La2AuZnSi2 (No. 187) by PET-OMAD-S (machine-learned potential) → E_f -0.76 eV atom⁻¹
TiNbNi (No. 46) by DFT-LDA (remark: doubtful: it includes the strain energy of another functional's geometry) → E_f -0.25 eV atom⁻¹
AgCuAsO4 (No. 82), +3% shear strain between [100] and [001] by DFT (PBEsol) (remark: without LO-TO splitting) → highest optical phonon frequency at Γ 742 1/cm
Ta6Nb (No. 148) by HSE06 hybrid DFT → DOS within ~0.2 eV of E_F 1.058 states/eV per atom